Calculations on the S primary knock-on atom (PKA) in WS₂ (2H polytype, bonded to 3 W, 150-atom supercell at 0 K, r2SCAN+rVV10 lattice, recoil along [0.7 0.3 -1 0.48], 31° off a bond direction, passing 0.8 Å from the S atom 4.4 Å ahead, single trajectory at 56.3 eV recoil) with DFT-r2SCAN (remark: not checked against measurements) yield a total formation energy of the relaxed residual defects of 6.50 eV.
Calculations on a recoiling B atom in BN (F-43m) (bonded to 4 N, 184-atom cell at 0 K, kicked about 3° off [-1-1-1], 68° from pointing at a bonded neighbour, on a line that passes 0.2 Å from the N atom 4.7 Å ahead) with r2SCAN molecular dynamics (remark: not checked against measurements) yield a total formation energy of the relaxed defects left by a recoil of 61.6 eV of 14.18 eV.